Simulation summary

formula & space group & functional & remark & density of states within about 0.4 eV of the Fermi level [states/eV per atom] & largest spin moment on one atom [μB] & largest orbital moment on one atom, in size [μB] \\
\hline
MnFePt4Ni4 & #10 & PBEsol+SOC & not the ground state & 1.306 & 3.262 & 0.053 \\